DFT results

Crystal & Symmetry & System & Functional & Remark & Highest Γ-point phonon frequency [cm⁻¹] \\
\hline
Cu2CdI4 & I-42m & - & GFN1-xTB (tight binding) & without LO-TO splitting & 188 \\
orthorhombic TiGeSi$_2$O$_8$ & Immm & +1.6% biaxial strain in the (001) plane, other dimensions held & r²SCAN+D3(BJ) & without LO-TO splitting & 893 \\